DFT results

graphite (C) (P6_3/mmc, #194), neutral F interstitial defect, 36-atom cell, from the pure elements by SevenNet-l3i5 (machine-learned potential) (remark: doubtful: it includes the strain energy of another functional's geometry) -> formation enthalpy 0.7 eV
Hf2SSeTe2 (P3m1, #156), neutral S vacancy, 24-atom cell, from the pure elements by DFT (LDA) (remark: doubtful: it includes the strain energy of another functional's geometry) -> formation enthalpy 4.8 eV
CdAs2 (I4_122, #98), neutral antisite Cd on the As sublattice, 24-atom cell, As-rich by PBEsol+D3 (remark: doubtful: it includes the strain energy of another functional's geometry) -> formation enthalpy 1.6 eV
rocksalt InN, neutral antisite In on the N sublattice, 32-atom cell, In-rich by DFT-PBE (remark: doubtful: it includes the strain energy of another functional's geometry) -> formation enthalpy 8.8 eV
LiAlSi (P4/nmm, #129), neutral antisite Si on the Al sublattice, 24-atom cell, from the pure elements by DFT-PBEsol -> formation enthalpy 0.5 eV
Hg3Zn2CdS3Se3 (P31m), neutral S vacancy (next to 1 Cd and 3 Hg), 36-atom cell, from the pure elements by r2SCAN+SOC (remark: doubtful: it includes the strain energy of another functional's geometry) -> formation enthalpy 1.9 eV
Zn2SSe (P3m1), neutral Zn interstitial, 36-atom cell, from the pure elements by DFT-PBEsol -> formation enthalpy 2.6 eV
GaAl11 (Amm2), neutral Ga-on-Al antisite (site 8 of 8), 36-atom cell, Ga-rich by DFT (LDA) (remark: doubtful: it includes the strain energy of another functional's geometry) -> formation enthalpy 0.1 eV
InAlS3 (R3c, #161), neutral Al self-interstitial, 30-atom cell, from the pure elements by DFT-r2SCAN -> formation enthalpy 1.9 eV
CuGa5Se8 (P-42m), neutral Se vacancy (next to 3 Ga), 28-atom cell, from the pure elements by vdW-DF2 (remark: doubtful: it includes the strain energy of another functional's geometry) -> formation enthalpy 1.4 eV
NbTi3O8 (Cmmm), neutral O vacancy (site 2 of 3), 24-atom cell, from the pure elements by DFT-PBEsol -> formation enthalpy 5.6 eV
TiMo2Si6 (C222), neutral Ti vacancy, 36-atom cell, from the pure elements by optB88-vdW (remark: doubtful: it includes the strain energy of another functional's geometry) -> formation enthalpy 2.9 eV
BeZn3S4 (R3m, #160), neutral antisite Zn on the Be sublattice, 32-atom cell, from the pure elements by PET-OMAD-S (machine-learned potential) -> formation enthalpy 0.3 eV
ThSb2 (Cmme, #67), neutral Th vacancy, under +1.5% of biaxial strain in the (110) plane, 24-atom cell, Sb-rich by DFT-PBEsol -> formation enthalpy 2.6 eV
Mg4ZnO5 (C2/m, #12), neutral O vacancy (next to 4 Mg and 2 Zn), 30-atom cell, from the pure elements by SevenNet-0 (machine-learned potential) -> formation enthalpy 5.8 eV
half-Heusler LiMgBi, neutral antisite Li on the Mg sublattice, 24-atom cell, from the pure elements by DFT-PBEsol -> formation enthalpy 0.2 eV